| compound | symmetry | theory | remark | calculated Eg^opt (G0W0+BSE) [eV] |
|---|---|---|---|---|
| K3Ag9Sb4S12 | I-4 | G0W0 with the Bethe-Salpeter equation (from r2SCAN) | estimated for the indirect exciton, with the direct one at 2.60 eV | 2.51 |